Computed values

With BLYP, we obtain for Ag2MoI4O14 (C2/c) a formation energy from the elements of -0.54 eV/atom.